DFT results

Task: estimate the MACE-MPA-0 (machine-learned potential) result for tantalum vanadium germanide (TaVGe) [I4/mmm].
Answer: incompressibility 197 GPa